ωB97M-V//ωB97X-D3(BJ) predicts that the electron-induced loss of a singly charged oxygen cation from gas-phase AsO(OH) leaving neutral As(OH) and 2 free electrons (remark: not checked against measurements) has a thermodynamic threshold energy at 0 K of 19.35 eV.
CCSD(T)//ωB97X-D3(BJ) predicts that the gas-phase DEA reaction MoH2F + e⁻ → MoHF + H⁻ (remark: not checked against measurements) has a thermodynamic threshold energy at 0 K of 1.84 eV.
r²SCAN-D4//ωB97X-D3(BJ) predicts that the gas-phase dissociative electron attachment e⁻ + ReO2(NH2) → ReO(NH2)⁻ + O (remark: not checked against measurements; a ground state's spin is unsure) has a thermodynamic threshold energy at 0 K of 6.17 eV.
B2GP-PLYP-D3(BJ)//ωB97X-D3(BJ) predicts that the gas-phase dissociative electron attachment e⁻ + IrO(OH)2 → IrO(OH) + OH⁻ (remark: not checked against measurements) has a thermodynamic threshold energy at 0 K of 1.09 eV.
CCSD(T)//ωB97X-D3(BJ) predicts that the gas-phase dissociative electron attachment e⁻ + AlMe(SiMe3) → Al(SiMe3)⁻ + CH3 (remark: not checked against measurements) has a thermodynamic threshold energy at 0 K of 1.52 eV.
PBE0-D3(BJ)//ωB97X-D3(BJ) predicts that the ionizing electron–ZrCl3(NSi2H6) collision in the gas phase that yields the ZrCl3 cation, a neutral NSi2H6 fragment and 2 free electrons (remark: not checked against measurements) has a thermodynamic threshold energy at 0 K of 12.35 eV.
ωB97M-V//ωB97X-D3(BJ) gives dissociative attachment of an electron to the isolated 1:1 tetrahydrofuran adduct of BBr3 to give the BBr3⁻ anion and free THF (thf: tetrahydrofuran) (remark: not checked against measurements) a thermodynamic threshold energy at 0 K of 0.09 eV.
ωB97M-V//ωB97X-D3(BJ) predicts that the Cl⁻ + Ba channel in DEA to gaseous BaCl (remark: not checked against measurements) has a thermodynamic threshold energy at 0 K of 0.96 eV.
PBE0-D3(BJ)//ωB97X-D3(BJ) gives the gas-phase ion-pair formation e⁻ + AlMe(NH2) → AlMe⁺ + NH2⁻ + e⁻ (remark: not checked against measurements) a thermodynamic threshold energy at 0 K of 10.13 eV.
r²SCAN-D4//ωB97X-D3(BJ) gives Br⁻ formation from gaseous GaHBr2 by electron-induced ion-pair dissociation, leaving GaHBr⁺ (remark: not checked against measurements) a thermodynamic threshold energy at 0 K of 7.91 eV.
r²SCAN-D4//ωB97X-D3(BJ) predicts that the gas-phase dissociative electron attachment e⁻ + InMe2(O2CH) → InMe2⁻ + O2CH (remark: not checked against measurements) has a thermodynamic threshold energy at 0 K of 3.20 eV.
r²SCAN-D4//ωB97X-D3(BJ) gives the gas-phase dissociative ionization e⁻ + CS2 → CS + S⁺ + 2 e⁻ (remark: not checked against measurements) a thermodynamic threshold energy at 0 K of 15.45 eV.
B2GP-PLYP-D3(BJ)//ωB97X-D3(BJ) predicts that the gas-phase ion-pair formation e⁻ + GaMe(CF3) → Ga(CF3)⁺ + CH3⁻ + e⁻ (remark: not checked against measurements) has a thermodynamic threshold energy at 0 K of 9.83 eV.
PBE0-D3(BJ)//ωB97X-D3(BJ) predicts that the ionizing electron–WCl4(NH2) collision in the gas phase that yields the WCl4 cation, a neutral NH2 fragment and 2 free electrons (remark: not checked against measurements) has a thermodynamic threshold energy at 0 K of 11.18 eV.
PBE0-D3(BJ)//ωB97X-D3(BJ) gives the gas-phase DEA reaction RhHCl + e⁻ → RhCl + H⁻ (remark: not checked against measurements) a thermodynamic threshold energy at 0 K of 1.87 eV.
B2GP-PLYP-D3(BJ)//ωB97X-D3(BJ) predicts that the gas-phase dissociative ionization e⁻ + TaCl3(NMe2) → TaCl3 + NMe2⁺ + 2 e⁻ (remark: not checked against measurements; a ground state's spin is unsure; the ion is taken intact, though it has a lower isomer) has a thermodynamic threshold energy at 0 K of 12.76 eV.
PBE0-D3(BJ)//ωB97X-D3(BJ) predicts that the gas-phase dissociative ionization e⁻ + TiCp(OH)2 → TiCp(OH) + OH⁺ + 2 e⁻ (remark: not checked against measurements) has a thermodynamic threshold energy at 0 K of 17.69 eV.
B2GP-PLYP-D3(BJ)//ωB97X-D3(BJ) gives the gas-phase dissociative electron attachment e⁻ + SeMeCl → SeMe⁻ + Cl (remark: not checked against measurements) a thermodynamic threshold energy at 0 K of 0.89 eV.
B2GP-PLYP-D3(BJ)//ωB97X-D3(BJ) gives the electron-induced loss of a singly charged oxygen cation from gas-phase TaOBr2 leaving neutral TaBr2 and 2 free electrons (remark: not checked against measurements; a ground state's spin is unsure) a thermodynamic threshold energy at 0 K of 21.94 eV.
PBE0-D3(BJ)//ωB97X-D3(BJ) predicts that the electron-induced loss of a singly charged hydrogen cation from gas-phase SiH2(NCO) leaving neutral SiH(NCO) and 2 free electrons (remark: not checked against measurements) has a thermodynamic threshold energy at 0 K of 16.25 eV.
PBE0-D3(BJ)//ωB97X-D3(BJ) gives the gas-phase dissociative electron attachment e⁻ + SiPhCl3 → SiCl3 + Ph⁻ (remark: not checked against measurements) a thermodynamic threshold energy at 0 K of 3.30 eV.
ωB97M-V//ωB97X-D3(BJ) gives the gas-phase dissociative electron attachment e⁻ + Si(OH)2(OEt) → Si(OH)(OEt) + OH⁻ (remark: not checked against measurements) a thermodynamic threshold energy at 0 K of 1.51 eV.
B2GP-PLYP-D3(BJ)//ωB97X-D3(BJ) gives the gas-phase ion-pair formation e⁻ + GeMe3(OtBu) → GeMe3⁺ + OtBu⁻ + e⁻ (remark: not checked against measurements) a thermodynamic threshold energy at 0 K of 8.54 eV.
r²SCAN-D4//ωB97X-D3(BJ) predicts that the gas-phase dissociative ionization e⁻ + MeN=CH2 → CH2NCH2⁺ + H + 2 e⁻ (parent molecule: N-methylmethanimine) has a thermodynamic threshold energy at 0 K of 10.44 eV.